1. Y$_2$Ir$_2$Ge (C2/c, #15): r²SCAN absorption of a small sphere in water (400 to 700 nm) 15 μm²/μm³, absorption of a small sphere in water (700 to 1350 nm) 6.0 μm²/μm³
2. La$_6$Co$_2$Ga (Immm, #71): r²SCAN absorption of a small sphere in water (400 to 700 nm) 14 μm²/μm³, absorption of a small sphere in water (700 to 1350 nm) 4.2 μm²/μm³
3. SrRhAsF (P4/nmm, #129): r²SCAN absorption of a small sphere in water (400 to 700 nm) 14 μm²/μm³, absorption of a small sphere in water (700 to 1350 nm) 11 μm²/μm³
4. La3Hf2N6 (I4/mmm): r²SCAN absorption of a small sphere in water (400 to 700 nm) 4.5 μm²/μm³, absorption of a small sphere in water (700 to 1350 nm) 4.2 μm²/μm³
5. Hf$_6$C$_2$N$_3$ (P-31m, #162): r²SCAN absorption of a small sphere in water (400 to 700 nm) 15 μm²/μm³, absorption of a small sphere in water (700 to 1350 nm) 4.6 μm²/μm³
6. VRh2Ir (Ama2): r²SCAN absorption of a small sphere in water (400 to 700 nm) 5.3 μm²/μm³, absorption of a small sphere in water (700 to 1350 nm) 2.1 μm²/μm³
7. La$_2$Ni$_2$Ag$_3$ (C2/m, #12): r²SCAN absorption of a small sphere in water (400 to 700 nm) 16 μm²/μm³, absorption of a small sphere in water (700 to 1350 nm) 5.0 μm²/μm³
8. Ca2ZnAl7 (P4mm): r²SCAN absorption of a small sphere in water (400 to 700 nm) 8.0 μm²/μm³, absorption of a small sphere in water (700 to 1350 nm) 4.8 μm²/μm³
9. Mg$_6$Pd$_5$Pt (Cmmm, #65): r²SCAN absorption of a small sphere in water (400 to 700 nm) 28 μm²/μm³, absorption of a small sphere in water (700 to 1350 nm) 3.3 μm²/μm³
10. LaPtBN (P4/nmm): r²SCAN absorption of a small sphere in water (400 to 700 nm) 17 μm²/μm³, absorption of a small sphere in water (700 to 1350 nm) 15 μm²/μm³
11. Zn$_8$Ga (I4/mmm, #139): r²SCAN absorption of a small sphere in water (400 to 700 nm) 6.8 μm²/μm³, absorption of a small sphere in water (700 to 1350 nm) 0.30 μm²/μm³
12. MnNiPtIn (F-43m): r²SCAN absorption of a small sphere in water (400 to 700 nm) 23 μm²/μm³, absorption of a small sphere in water (700 to 1350 nm) 7.9 μm²/μm³
13. CaIrGe (Pnma, #62): r²SCAN absorption of a small sphere in water (400 to 700 nm) 18 μm²/μm³, absorption of a small sphere in water (700 to 1350 nm) 6.9 μm²/μm³
14. SrAu$_6$Ge$_2$ (P4/mmm, #123): r²SCAN absorption of a small sphere in water (400 to 700 nm) 17 μm²/μm³, absorption of a small sphere in water (700 to 1350 nm) 5.4 μm²/μm³
15. LaPt2Zn (Pmmn): r²SCAN absorption of a small sphere in water (400 to 700 nm) 16 μm²/μm³, absorption of a small sphere in water (700 to 1350 nm) 4.4 μm²/μm³
16. La4SbSe2S (Imma): r2SCAN+rVV10 absorption of a small sphere in water (400 to 700 nm) 15 μm²/μm³, absorption of a small sphere in water (700 to 1350 nm) 24 μm²/μm³